Task: estimate the RS-DDH result for In substituting for Sn in TlSnCl3 [R-3] (1 in 6) (remark: doubtful).
Answer: calculated widest gap in the density of states around EF 1.868 eV